DFT results

Va<sub>Mn</sub><sup>×</sup> in MnV<sub>2</sub>S<sub>3</sub> in No. 71 was studied in r2SCAN with the RPA's correction, where its V_Mn formation energy (RPA-corrected) equals 0.89 eV.

Within r2SCAN with the RPA's correction, Va<sub>Mn</sub><sup>×</sup> in Mn<sub>2</sub>NiAl in No. 216 is found to have a V_Mn formation energy (RPA-corrected) of 0.42 eV.